{"formula": "a bilayer of GaSe-type In2SeTe (Se-In-In-Te from the bottom) midway between AbbA BaaB and AbbA CbbC stacking", "case": "sites lettered from the bottom, anions in capitals", "xc": "r2SCAN+rVV10", "remark": "not checked against measurements", "energy relative to AbbA BaaB stacking [meV per unit cell]": 19.45, "interlayer spacing between the facing atomic planes [Å]": 3.397, "electrostatic potential step (vacuum above minus below) [mV]": 523.1}
{"formula": "bilayer of GaSe-type GaInTe2 (Te-In-Ga-Te from the bottom) on GaSe-type GaInTe2 (Te-Ga-In-Te from the bottom) in AbbA CbbC stacking", "case": "stacking listed bottom to top, anions in uppercase", "xc": "HSE06-D3(BJ) on r2SCAN+rVV10 geometries", "remark": "not checked against measurements; sensitive to the layer spacing, which this method didn't relax", "energy relative to AbbA BaaB stacking [meV per unit cell]": -4.49}